First-principles data

We ran PBEsol on AlAsO4 (aluminum arsenate) [F-43m, No. 216] (remark: doubtful) and found that its hole mass (harmonic mean over directions) is 1.765 m_e.